First-principles data

r²SCAN+D4 gives SrBa2O3 (space group #71) an average volume per atom of 19.8 Å^3/atom.